DFT results

Compound, Space group, Functional, Formation energy from the elements [eV per atom]
Mn2FeMoO6, "P1, triclinic", r2SCAN+U, -1.91
TlCoF4, "P4/mmm, tetragonal", r2SCAN+U, -2.12
RbMnCl4, "P4/mmm, tetragonal", r2SCAN+U, -1.54
K2FeIO6, "R-3m, rhombohedral", r2SCAN+U, -1.29
ZnCo4Fe3O8, Pmm2, r2SCAN, -1.21
Mg2OsH6, "Fm-3m, cubic", r2SCAN, -0.40
PbHfO3, Ima2, PBE, -2.50
Ra2SrP2, "P-3m1, trigonal", HSEsol, -0.94
CaPt3O6, Cmmm, r2SCAN, -1.24
SrSiB2O6, C2/c, PBE, -2.44
Li3AlP2, Ibam, r2SCAN, -0.79
NiPd2Be2, "I4/mmm, tetragonal", r2SCAN, -0.46